Calculated properties

We ran r²SCAN+U on Sr2CoWO6 (P21/c) and found that its elastic constant (C46) is -0.7 GPa.

When rhombohedral Sc<sub>6</sub>OsO<sub>12</sub> (R-3, No. 148) is calculated with r²SCAN shifted to the HSE06 gap, the calculated onset above band gap is 0.05 eV, the onset of direct absorption at 10 per μm is 1.61 eV, the direct absorption at 589 nm is 0.30 per μm and the efficiency of an ideal solar cell 0.5 μm thick by direct absorption is 21.7 %.

We ran r2SCAN on orthorhombic Ce<sub>3</sub>YN<sub>4</sub> (Cmmm, No. 65) and found that its mean interband ε2 from 800 to 2500 nm is 8.7.

We ran r2SCAN on Sc4RuIr2Sn (R-3m) and found that its interband ε2 (3 eV) is 10 and its interband ε2 (5 eV) is 13.